Computed values

We ran r²SCAN on Ba2CaPbSe4 (P2/m) and found that its mean distance from Ba to its 6 nearest neighbours is 3.267 Å.